First-principles data

- amorphous-phase InGaZnO4, O atom (bonded to 2 In, 1 Ga and 1 Zn at 1.94 to 2.31 Å), defect-free, quenched sample 1: r2SCAN meta-GGA (remark: such values missed their lab check; a learned potential made the glass) ¹⁷O quadrupolar coupling constant C_Q 1.66 MHz, electric-field-gradient (EFG) asymmetry η 0.51
- amorphous indium gallium zinc oxide with an atomic ratio of In:Ga:Zn = 4:1:1, O atom (bonded to 2 In and 1 Ga; 3.53 Å from the defect) at an O vacancy holding one H (charge +1; as H on metal; the missing O was bonded to 1 In and 2 Ga; nearest metals Ga at 1.8 Å, In at 2.3 Å, Ga at 2.7 Å, In at 3.6 Å and In at 3.6 Å): HSE06 on r2SCAN geometries (remark: such values missed their lab check; a learned potential made the glass) ¹⁷O quadrupolar coupling constant C_Q 4.91 MHz
- amorphous indium gallium zinc oxide with an atomic ratio of In:Ga:Zn = 2:1:2, O atom (bonded to 2 In and 1 Zn; 1.58 Å from the defect) at interstitial H (charge +1; as a hydroxyl; nearest metals In at 2.5 Å, In at 2.7 Å, In at 2.8 Å, Zn at 2.8 Å and In at 2.9 Å): LAK on r2SCAN geometries (remark: such values missed their lab check; a learned potential made the glass; includes a lasting rearrangement of the glass; the sign means little, as η is near 1) ¹⁷O quadrupolar coupling constant C_Q 4.26 MHz
- amorphous-phase Ga2O3, O atom (bonded to 3 Ga at 1.86 to 1.89 Å) (the 3rd highest in coupling of 3 such), defect-free, quenched sample 1: r2SCAN meta-GGA (remark: such values missed their lab check; a learned potential made the glass) ¹⁷O quadrupolar coupling constant C_Q 5.39 MHz, electric-field-gradient (EFG) asymmetry η 0.38
- amorphous indium gallium zinc oxide with an atomic ratio of In:Ga:Zn = 2:1:3, O atom (bonded to 2 In and 2 Zn; 3.11 Å from the defect) at interstitial H (charge -1; as a hydroxyl; nearest metals In at 2.5 Å, Zn at 2.7 Å, In at 2.8 Å, In at 2.8 Å and In at 3.1 Å): HSE06 on r2SCAN geometries (remark: such values missed their lab check; a learned potential made the glass; it may ionize in a larger cell; metals trap two of the electrons, and in HSE06 such forms are almost never as stable as charge +1; includes a lasting rearrangement of the glass) ¹⁷O quadrupolar coupling constant C_Q -3.64 MHz
- amorphous indium gallium zinc oxide with an atomic ratio of In:Ga:Zn = 1:1:2, O atom (bonded to 1 Ga and 2 Zn; 2.85 Å from the defect) at an O vacancy holding two H (charge +2; as one H on metal and a hydroxyl; the missing O was bonded to 1 In and 3 Zn; nearest metals Zn at 2.0 Å, Zn at 2.0 Å, In at 2.1 Å, Zn at 2.4 Å and Zn at 3.6 Å): HSE06 on r2SCAN geometries (remark: such values missed their lab check; a learned potential made the glass) ¹⁷O quadrupolar coupling constant C_Q 5.56 MHz
- amorphous indium gallium zinc oxide with an atomic ratio of In:Ga:Zn = 1:3:2, O atom (bonded to 2 Ga and 1 Zn at 1.84 to 2.01 Å) (the lower in coupling of 2 such), defect-free, quenched sample 2: r2SCAN with semicore states (remark: such values missed their lab check; a learned potential made the glass) ¹⁷O quadrupolar coupling constant C_Q 4.93 MHz
- amorphous In-Ga-Zn oxide (In:Ga:Zn = 1:2:1), O atom (bonded to 2 In and 1 Ga; 3.18 Å from the defect) at interstitial H (charge -1; as H on metal; nearest metals Ga at 1.7 Å, In at 2.1 Å, In at 2.4 Å, Zn at 2.8 Å and In at 3.0 Å): HSE06 on r2SCAN geometries (remark: such values missed their lab check; a learned potential made the glass; usually not the lowest form at this charge; includes a lasting rearrangement of the glass) ¹⁷O quadrupolar coupling constant C_Q 5.30 MHz
- amorphous indium gallium zinc oxide with an atomic ratio of In:Ga:Zn = 5:1:6, O atom (bonded to 3 In; to 2 In and 1 Zn without the defect; 2.71 Å from the defect) at interstitial H (charge -1; as H on metal; nearest metals Zn at 1.6 Å, In at 2.0 Å, Zn at 3.0 Å, Ga at 3.1 Å and Zn at 3.2 Å): HSE06 on r2SCAN geometries (remark: such values missed their lab check; a learned potential made the glass; usually not the lowest form at this charge) ¹⁷O quadrupolar coupling constant C_Q 2.99 MHz
- amorphous In-Ga-Zn oxide (In:Ga:Zn = 2:2:1), O atom (bonded to 2 In, 1 Ga and 1 Zn; 3.12 Å from the defect) at interstitial H (charge -1; as a hydroxyl; nearest metals Ga at 2.3 Å, In at 2.6 Å, In at 2.7 Å, Ga at 2.7 Å and In at 2.9 Å): LAK on r2SCAN geometries (remark: such values missed their lab check; a learned potential made the glass; the structure isn't a minimum in HSE06; metals trap two of the electrons, and in HSE06 such forms are almost never as stable as charge +1) ¹⁷O quadrupolar coupling constant C_Q -1.29 MHz
- amorphous indium gallium zinc oxide with an atomic ratio of In:Ga:Zn = 2:1:1, O atom (bonded to 4 In at 2.14 to 2.42 Å), defect-free, quenched sample 6: LAK on r2SCAN geometries (remark: such values missed their lab check; a learned potential made the glass) ¹⁷O quadrupolar coupling constant C_Q -2.89 MHz
- amorphous oxide of In and Ga in the atomic ratio 3:1, O atom (bonded to 1 In and 2 Ga; 3.07 Å from the defect) at interstitial H (charge -1; as a hydroxyl; nearest metals In at 2.6 Å, Ga at 2.6 Å, In at 2.8 Å, In at 2.8 Å and In at 3.1 Å): r2SCAN meta-GGA (remark: such values missed their lab check; a learned potential made the glass; it may ionize in a larger cell; metals trap two of the electrons, and in HSE06 such forms are almost never as stable as charge +1; includes a lasting rearrangement of the glass) ¹⁷O quadrupolar coupling constant C_Q 5.02 MHz, electric-field-gradient (EFG) asymmetry η 0.73
- amorphous oxide of Ga and Zn in the atomic ratio 5:1, O atom (bonded to 2 Ga and 2 Zn; 2.66 Å from the defect) at an O vacancy holding two H (charge 0; as two H on metals; the missing O was bonded to 2 Ga and 2 Zn; nearest metals Zn at 1.8 Å, Ga at 2.0 Å, Ga at 2.1 Å, Zn at 2.3 Å and Ga at 3.3 Å): r2SCAN meta-GGA (remark: such values missed their lab check; a learned potential made the glass) ¹⁷O quadrupolar coupling constant C_Q -3.33 MHz, electric-field-gradient (EFG) asymmetry η 0.74
- amorphous indium gallium zinc oxide with an atomic ratio of In:Ga:Zn = 3:1:2, O atom (bonded to 2 In, 1 Ga and 1 Zn; 3.26 Å from the defect) at an O vacancy holding one H (charge +1; as H on metal; the missing O was bonded to 4 In; nearest metals In at 2.1 Å, In at 2.3 Å, In at 2.3 Å, In at 2.5 Å and Ga at 3.5 Å): r2SCAN meta-GGA (remark: such values missed their lab check; a learned potential made the glass) ¹⁷O quadrupolar coupling constant C_Q 3.02 MHz, electric-field-gradient (EFG) asymmetry η 0.52
- amorphous oxide of In and Ga in the atomic ratio 2:1, O atom (bonded to 3 In and 1 Ga at 1.90 to 2.52 Å), defect-free, quenched sample 2: r2SCAN meta-GGA (remark: such values missed their lab check; a learned potential made the glass) ¹⁷O quadrupolar coupling constant C_Q -2.60 MHz, electric-field-gradient (EFG) asymmetry η 0.37
- amorphous indium gallium zinc oxide with an atomic ratio of In:Ga:Zn = 1:1:4, O atom (bonded to 1 Ga and 3 Zn; 3.52 Å from the defect) at interstitial H (charge +1; as a hydroxyl; nearest metals Zn at 2.5 Å, Zn at 2.5 Å, In at 2.6 Å, Zn at 2.7 Å and In at 2.7 Å): LAK on r2SCAN geometries (remark: such values missed their lab check; a learned potential made the glass; includes a lasting rearrangement of the glass) ¹⁷O quadrupolar coupling constant C_Q -3.72 MHz
- amorphous oxide of Ga and Zn in the atomic ratio 2:1, O atom (bonded to 1 Ga and 2 Zn at 1.82 to 1.97 Å), defect-free, quenched sample 1: LAK on r2SCAN geometries (remark: such values missed their lab check; a learned potential made the glass; the sign means little, as η is near 1) ¹⁷O quadrupolar coupling constant C_Q -3.50 MHz
- amorphous indium gallium zinc oxide with an atomic ratio of In:Ga:Zn = 4:2:3, O atom (bonded to 3 In and 1 Ga; 2.77 Å from the defect) at an O vacancy holding two H (charge 0; as two H on metals; the missing O was bonded to 4 In; nearest metals In at 2.1 Å, In at 2.2 Å, In at 2.6 Å, In at 2.6 Å and In at 3.3 Å): r2SCAN meta-GGA (remark: such values missed their lab check; a learned potential made the glass; the sign means little, as η is near 1) ¹⁷O quadrupolar coupling constant C_Q 1.71 MHz, electric-field-gradient (EFG) asymmetry η 0.93
- amorphous In-Zn oxide (In:Zn = 1:3), O atom (bonded to 1 In and 2 Zn; to 2 In and 2 Zn without the defect; 2.83 Å from the defect) at an O vacancy (charge +2; the missing O was bonded to 4 Zn; nearest metals Zn at 2.4 Å, Zn at 2.5 Å, Zn at 2.6 Å, Zn at 2.6 Å and Zn at 3.3 Å): HSE06 on r2SCAN geometries (remark: such values missed their lab check; a learned potential made the glass; includes a lasting rearrangement of the glass) ¹⁷O quadrupolar coupling constant C_Q 3.70 MHz